Formula & Symmetry & Case & Method & Remark & Result \\
\hline
4H-silicon carbide & - & Fe$_\text{i}$, direction-averaged, 4H stacking, uncharged defects with 2 unpaired e⁻ each & PBEsol (partly with r2SCAN force constants) + T-matrix and Boltzmann transport & the same calculation in r2SCAN missed its lab check; leaves out scattering by the defect's spin or reorientation; from a small supercell, whose images affect the defect strongly; rough, as its distortion may be an artifact of one k-point & κ$_{lat}$(300 K) at a defect concentration of 1×10¹⁷ cm⁻³ 423 W m⁻¹ K⁻¹; κ$_{ph}$ (T = 300 K, n$_{def}$ = 1 × 10¹⁸ cm⁻³) 406 W m⁻¹ K⁻¹; phonon thermal conductivity at room temperature and a defect density of 1 × 10¹⁹ cm⁻³ 310 W m⁻¹ K⁻¹; κ$_L$ at room temperature with 1 × 10²⁰ defects/cm³ 151 W m⁻¹ K⁻¹ \\
bixbyite indium oxide & - & vanadium dopant on an indium site, 1 × 10²⁰ cm⁻³ defects in the +2 charge state on C2 indium sites, excluding phonon scattering by free carriers & r2SCAN + T-matrix and Boltzmann transport & this method missed its lab check on dopants that give free carriers; the defect's scattering is probably a little low & κ$_L$ (300 K, boundary MFP 20 nm) 3.29 W m⁻¹ K⁻¹; κ$_L$ (300 K, boundary MFP 100 nm) 5.30 W m⁻¹ K⁻¹; κ$_L$ (300 K, boundary MFP 1000 nm) 8.89 W m⁻¹ K⁻¹ \\
carbon & Fd$\bar{3}$m & F$_\text{C}$, charge state -1, 2 unpaired electrons, free-carrier scattering neglected, defect concentration 1 × 10²⁰ cm⁻³ & r2SCAN + T-matrix and Boltzmann transport & this method missed its lab check on dopants that give free carriers; leaves out scattering by the defect's spin or reorientation & lattice thermal conductivity at room temperature with defect scattering from the mass difference only 1620 W m⁻¹ K⁻¹; lattice thermal conductivity κ$_L$ at room temperature including only the force-constant perturbation of the defect 636 W m⁻¹ K⁻¹ \\
β-silicon nitride & - & P$_\text{Si}$, defects of charge +1 at 1×10²⁰ cm⁻³, no scattering by free electrons or holes, mean over crystal directions & r2SCAN + T-matrix and Boltzmann transport & this method missed its lab check on dopants that give free carriers; this method makes the pure crystal's conductivity far too high & lattice thermal conductivity at room temperature with defect scattering from the mass difference only 204 W m⁻¹ K⁻¹ \\
ZnInGaO4 & R3m & Ge on Zn's site, ordered model, charge +2, no free-carrier scattering, averaged over directions & PBEsol (partly with r2SCAN force constants) + T-matrix and Boltzmann transport & the same calculation in r2SCAN missed its lab check on dopants that give free carriers; the defect's scattering is probably a little low; the real, disordered material conducts heat much less well & κ$_{lat}$(300 K) at a defect concentration of 1×10¹⁷ cm⁻³ 23.2 W m⁻¹ K⁻¹; κ$_{ph}$ (T = 300 K, n$_{def}$ = 1 × 10¹⁸ cm⁻³) 23.2 W m⁻¹ K⁻¹; phonon thermal conductivity at room temperature and a defect density of 1 × 10¹⁹ cm⁻³ 22.8 W m⁻¹ K⁻¹; κ$_L$ at room temperature with 1 × 10²⁰ defects/cm³ 20.0 W m⁻¹ K⁻¹; phonon heat conductivity for 1 × 10²¹ defects per cubic centimeter at room temperature 12.7 W m⁻¹ K⁻¹ \\
wurtzite aluminum nitride & P6$_3$mc & C$_\text{i}$, defects of charge +2 at 1×10²⁰ cm⁻³, no scattering by free electrons or holes, mean over crystal directions & HSE06 (partly with r2SCAN force constants) + T-matrix and Boltzmann transport & the same calculation in r2SCAN missed its lab check on dopants that give free carriers; the defect's scattering is probably a little low; from a small supercell, whose images affect the defect strongly; rough, as a distortion around the defect is nearly unstable & κ$_L$ (300 K, boundary MFP 20 nm) 25.4 W m⁻¹ K⁻¹; κ$_L$ (300 K, boundary MFP 100 nm) 46.4 W m⁻¹ K⁻¹; κ$_L$ (300 K, boundary MFP 1000 nm) 66.1 W m⁻¹ K⁻¹ \\
zinc-blende gallium phosphide & - & vanadium dopant on a gallium site, neutral defect with 2 unpaired electrons & r2SCAN + T-matrix and Boltzmann transport & this method missed its lab check; leaves out scattering by the defect's spin or reorientation & κ$_{lat}$(300 K) at a defect concentration of 1×10¹⁷ cm⁻³ 104 W m⁻¹ K⁻¹; κ$_{ph}$ (T = 300 K, n$_{def}$ = 1 × 10¹⁸ cm⁻³) 103 W m⁻¹ K⁻¹; phonon thermal conductivity at room temperature and a defect density of 1 × 10¹⁹ cm⁻³ 97.0 W m⁻¹ K⁻¹; κ$_L$ at room temperature with 1 × 10²⁰ defects/cm³ 66.7 W m⁻¹ K⁻¹; phonon heat conductivity for 1 × 10²¹ defects per cubic centimeter at room temperature 28.5 W m⁻¹ K⁻¹ \\
monoclinic hafnium oxide & - & H$_\text{O}$, threefold O site, charge -1, H relaxed off the site, no free-carrier scattering, 1e20 defects/cm³, axes a < b < c & r2SCAN + T-matrix and Boltzmann transport & this method missed its lab check on dopants that give free carriers; the defect's scattering is probably a little low; the change in the bonds probably reaches beyond the atoms calculated; the host's anharmonic force constants fit less well than usual & lattice thermal conductivity κ$_{lat}$ in the [100] direction at room temperature 10.2 W m⁻¹ K⁻¹; lattice thermal conductivity along the b axis at room temperature 10.9 W m⁻¹ K⁻¹; phonon thermal conductivity normal to the (001) plane at room temperature 8.83 W m⁻¹ K⁻¹ \\
α-alumina & - & As$_\text{Al}$, isotropic average, with 1e20 neutral defects per cm³ & r2SCAN + T-matrix and Boltzmann transport & this method missed its lab check & κ$_L$ (300 K, boundary MFP 20 nm) 10.9 W m⁻¹ K⁻¹; κ$_L$ (300 K, boundary MFP 100 nm) 16.8 W m⁻¹ K⁻¹; κ$_L$ (300 K, boundary MFP 1000 nm) 24.4 W m⁻¹ K⁻¹ \\
wurtzite gallium nitride & P6$_3$mc & Mn$_\text{Ga}$, neutral charge state, spin moment 4 μ$_B$, defect density 1×10²⁰ cm⁻³ & PBEsol (partly with r2SCAN force constants) + T-matrix and Boltzmann transport & the same calculation in r2SCAN missed its lab check; leaves out scattering by the defect's spin or reorientation; from a small supercell, whose images affect the defect strongly; sensitive to a small gap between the defect's levels & lattice thermal conductivity perpendicular to the c axis at room temperature 135 W m⁻¹ K⁻¹; c-axis lattice thermal conductivity κ$_L$ at room temperature 128 W m⁻¹ K⁻¹ \\
zinc-blende gallium arsenide & F$\bar{4}$3m & P$_\text{Ga}$, zero net charge & PBEsol (partly with r2SCAN force constants) + T-matrix and Boltzmann transport & the same calculation in r2SCAN missed its lab check; from a small supercell, whose images affect the defect strongly; the force constants are rough & κ$_{lat}$(300 K) at a defect concentration of 1×10¹⁷ cm⁻³ 35.7 W m⁻¹ K⁻¹; κ$_{ph}$ (T = 300 K, n$_{def}$ = 1 × 10¹⁸ cm⁻³) 34.1 W m⁻¹ K⁻¹; phonon thermal conductivity at room temperature and a defect density of 1 × 10¹⁹ cm⁻³ 27.0 W m⁻¹ K⁻¹; κ$_L$ at room temperature with 1 × 10²⁰ defects/cm³ 15.2 W m⁻¹ K⁻¹; phonon heat conductivity for 1 × 10²¹ defects per cubic centimeter at room temperature 5.34 W m⁻¹ K⁻¹ \\
periclase (magnesium oxide) & - & H$_\text{O}$, q = +1, defect density 1×10²⁰ cm⁻³, without phonon-carrier scattering & PBEsol (partly with r2SCAN force constants) + T-matrix and Boltzmann transport & the same calculation in r2SCAN missed its lab check on dopants that give free carriers; the defect's scattering is probably a little low & lattice thermal conductivity κ$_L$ at room temperature including only the force-constant perturbation of the defect 48.3 W m⁻¹ K⁻¹ \\